First-principles data

With GGA-PBE, we obtain for a 2D sheet of TaSnS4 (tantalum tin sulfide) (+1.2% equibiaxial in-plane strain) a mean distance to the nearest neighbour of 2.505 Å, a height between the outermost atoms of 2.841 Å, a shortest distance from Sn to its first shell of neighbours of 2.632 Å and a longest distance from Sn to its first shell of neighbours of 2.682 Å.
Calculations on a 2D sheet of ZrSnSe4 (zirconium tin selenide) (+0.8% equibiaxial in-plane strain) with DFT-LDA yield a mean distance to the nearest neighbour of 2.674 Å, a height between the outermost atoms of 3.155 Å, a shortest distance from Sn to its first shell of neighbours of 2.685 Å and a longest distance from Sn to its first shell of neighbours of 2.768 Å.
With GGA-PBEsol, we obtain for orthorhombic Sn4SSe3 in Pmmm, No. 47 (in the unit cell of Ge4SSe3) a mean distance to the nearest neighbour of 2.735 Å and a mean distance from the Sn site to its 6 nearest neighbours of 2.754 Å.
Calculations on monoclinic Al6P2As3Sb in Cm, No. 8 (+1.6% uniaxial deformation along [001], cell otherwise fixed) with GGA-PBE yield a mean distance to the nearest neighbour of 2.460 Å, a shortest distance from P to its first shell of neighbours of 2.425 Å and a longest distance from P to its first shell of neighbours of 2.436 Å.
With GGA-PBEsol, we obtain for w-InN (+1% biaxial (11-20) strain at constant perpendicular cell length) a mean distance to the nearest neighbour of 2.171 Å, a shortest distance from N to its first shell of neighbours of 2.171 Å and a longest distance from N to its first shell of neighbours of 2.181 Å.
With GGA-PBE, we obtain for rhombohedral Zn4CdS4Se in R3m, No. 160 (strained +2.25% in shear between [1-100] and [0001]) a mean distance to the nearest neighbour of 2.395 Å, a shortest distance from Zn to its first shell of neighbours of 2.357 Å and a longest distance from Zn to its first shell of neighbours of 2.473 Å.
With r²SCAN, we obtain for double perovskite MoNiSr2O6 in I4/m, No. 87 (+3% uniaxial deformation along [100], cell otherwise fixed) a mean distance to the nearest neighbour of 2.080 Å, a shortest distance from Sr to its first shell of neighbours of 2.640 Å and a longest distance from Sr to its first shell of neighbours of 2.988 Å.
Calculations on monoclinic Ge3Si3N8 in C2, No. 5 (+2% biaxial (010) strain at constant perpendicular cell length) with GGA-PBEsol yield a mean distance to the nearest neighbour of 1.785 Å, a shortest distance from N to its first shell of neighbours of 1.752 Å and a longest distance from N to its first shell of neighbours of 1.893 Å.
Calculations on a 2D sheet of Mg2SnBr6 (magnesium tin bromide) (+1.6% equibiaxial in-plane strain) with GGA-PBEsol yield a mean distance to the nearest neighbour of 2.714 Å, a height between the outermost atoms of 3.196 Å, a shortest distance from Sn to its first shell of neighbours of 2.962 Å and a longest distance from Sn to its first shell of neighbours of 2.986 Å.
With GGA-PBEsol, we obtain for trigonal VFeC (vanadium iron carbide) in P3m1, No. 156 (+1.6% uniaxial deformation along [0001], cell otherwise fixed) a mean distance to the nearest neighbour of 1.934 Å, a shortest distance from C to its first shell of neighbours of 1.902 Å and a longest distance from C to its first shell of neighbours of 1.999 Å.
With GGA-PBEsol, we obtain for rhombohedral SnGeTe2 in R-3m, No. 166 (strained +2.25% in shear between [1-100] and [0001]) a mean distance to the nearest neighbour of 2.982 Å, a shortest distance from Ge to its first shell of neighbours of 2.946 Å and a longest distance from Ge to its first shell of neighbours of 2.989 Å.
With GGA-PBEsol, we obtain for orthorhombic PbSnGeSi in Pmm2, No. 25 (+3% biaxial (001) strain at constant perpendicular cell length) a mean distance to the nearest neighbour of 2.704 Å, a shortest distance from Pb to its first shell of neighbours of 2.724 Å and a longest distance from Pb to its first shell of neighbours of 2.764 Å.
With GGA-PBEsol, we obtain for hexagonal TaInSe2 (tantalum indium selenide) in P-6m2, No. 187 (strained +4.5% in shear between [0001] and [1-100]) a mean distance to the nearest neighbour of 2.664 Å, a shortest distance from Ta to its first shell of neighbours of 2.571 Å and a longest distance from Ta to its first shell of neighbours of 2.573 Å.
With r²SCAN, we obtain for Cu2InScO4 in P2/m (on the lattice of Cu2InAlO4) a mean distance to the nearest neighbour of 1.854 Å and a mean distance from the Sc site to its 6 nearest neighbours of 2.054 Å.
With GGA-PBE, we obtain for galena (PbS) in Fm-3m, No. 225 (strained +1.2% in shear between [001] and [110]) a mean distance to the nearest neighbour of 3.004 Å, a shortest distance from Pb to its first shell of neighbours of 3.004 Å and a longest distance from Pb to its first shell of neighbours of 3.004 Å.
With GGA-PBEsol, we obtain for a sheet of CuSnO2 (+0.8% uniaxial strain in its plane, at right angles to a shortest lattice vector) a mean distance to the nearest neighbour of 2.002 Å, a height between the outermost atoms of 1.517 Å, a shortest distance from Cu to its first shell of neighbours of 1.920 Å, a longest distance from Cu to its first shell of neighbours of 1.938 Å and a transverse strain in the plane of -0.366 %.
Calculations on orthorhombic intermetallic WMo in Imma, No. 74 (+2.4% uniaxial deformation along [010], cell otherwise fixed) with GGA-PBEsol yield a mean distance to the nearest neighbour of 2.720 Å, a shortest distance from W to its first shell of neighbours of 2.720 Å and a longest distance from W to its first shell of neighbours of 2.767 Å.
Calculations on trigonal Al2MgCGe in P3m1, No. 156 (+2.4% uniaxial deformation along [0001], cell otherwise fixed) with r²SCAN yield a mean distance to the nearest neighbour of 2.288 Å, a shortest distance from Mg to its first shell of neighbours of 2.710 Å and a longest distance from Mg to its first shell of neighbours of 2.979 Å.
Calculations on tetragonal CaNi2As2 (calcium nickel arsenide) in I4/mmm, No. 139 (in the unit cell of EuNi2As2) with GGA-PBE yield a mean distance to the nearest neighbour of 2.540 Å and a mean distance from the Ca site to its 16 nearest neighbours of 3.233 Å.
Calculations on orthorhombic intermetallic FePt2Pd in Pmmm, No. 47 (in the unit cell of FePt2Ni) with GGA-PBEsol yield a mean distance to the nearest neighbour of 2.614 Å and a mean distance from the Pd site to its 12 nearest neighbours of 2.664 Å.
Calculations on Al4SbAs2P in P-42m (on the lattice of Ga4SbAs2P) with GGA-PBE yield a mean distance to the nearest neighbour of 2.478 Å and a mean distance from the Al site to its 4 nearest neighbours of 2.518 Å.
Calculations on CuPt-ordered Ga2PAs (in the unit cell of Al2PAs) with GGA-PBE yield a mean distance to the nearest neighbour of 2.408 Å and a mean distance from the Ga site to its 4 nearest neighbours of 2.432 Å.
With GGA-PBEsol, we obtain for GeSiO4 in I-4m2 (on the lattice of SnSiO4) a mean distance to the nearest neighbour of 1.875 Å and a mean distance from the Ge site to its 6 nearest neighbours of 1.965 Å.
Calculations on a sheet of CdO with GGA-PBE yield a mean distance to the nearest neighbour of 2.243 Å, a height between the outermost atoms of 0.227 Å, a lattice constant a of 4.479 Å and a mean distance from the Cd site to its 4 nearest neighbours of 2.243 Å.